Computed values

[PBEsol] Zn5Be2S5Te2 [R3m]: E_form = -0.65 eV/atom
[r2SCAN] Zr3CN2 [P-3m1], at the lattice parameters of Ti3CN2: ab-plane electron-phonon resistivity at 300 K = 6.902 uOhm cm, ρph(300 K) along c = 6.303 uOhm cm, electron-phonon coupling constant λ = 0.501, electronic mean free path at T = 300 K = 12.17 nm